DFT results

Compound; System; Theory; Remark; log10 of the probability of reaction per impinging gas molecule at 300 °C, provided the layer does not block it
the reaction N2H4* → NH2NH* + H* on Rh(111) precovered with 1.9 (EtCp) per nm²; 1.57 nm² cell; harmonic transition-state theory on rev-vdW-DF2; "this method missed its lab check on clean surfaces' barriers; any barrier to entering the layer is left out"; -0.5
reaction Ru(EtCp)2* → Ru(cyclo[C(CH2CH3)CCHCHCH])(EtCp)* + H* on Ru(10-15) precovered with 5.9 CO per nm²; slab area 1.69 × 10⁻¹⁴ cm² per cell; harmonic transition-state theory on rev-vdW-DF2; "this method missed its lab check on clean surfaces' barriers; the barrier may be too low, as DFT didn't follow the whole path; any barrier to entering the layer is left out; may be too fast, as any rise to the separated fragments isn't counted"; 0.0
decomposition of surface-bound MoOF₄ to surface-bound MoF₄ and O on Mo(110) with 3.6 coadsorbed C₂H₅ per nm²; slab area 1.12 × 10⁻¹⁴ cm² per cell; harmonic transition-state theory on r²SCAN+rVV10//rev-vdW-DF2; "the same calculation in rev-vdW-DF2 missed its lab check on clean surfaces' barriers; may be too fast, as any rise to the separated fragments isn't counted"; 0.0